Simulation summary

Crystal; Symmetry; System; Theory; Result
beta-Si3N4; P63/m; H on N's site, 2c (on the threefold axis) N site, charge +2; DFT-r2SCAN; "shortest H–Si interatomic distance 1.75 Å; distance between H and its 2nd closest neighboring Si atom 1.77 Å; H–Si distance (3rd nearest Si atom) 2.70 Å"
diamond cubic Si; Fd-3m; interstitial H, charge -1; DFT-r2SCAN; "shortest H–Si interatomic distance 1.71 Å; radial force constant of the shortest H–Si pair 1.8 eV/Å²; H–Si distance (2nd to 4th nearest Si atoms) 2.48 Å; H–Si stretching force constant for the 2nd to 4th nearest Si atoms -0.7 eV/Å²; 5th to 7th shortest H–Si interatomic distance 2.61 Å; H–Si stretching force constant for the 5th to 7th nearest Si atoms 0.9 eV/Å²"
3C-SiC; -; H_i, charge -1; DFT-PBEsol; "interatomic separation r(H-Si) for the 4 Si atoms closest to H 1.82 Å; H–Si stretching force constant for the 4 nearest Si neighbors 0.5 eV/Å²; interatomic separation r(H-C) for the 6 C atoms closest to H 2.23 Å; H–C stretching force constant for the 6 nearest C neighbors 2.8 eV/Å²"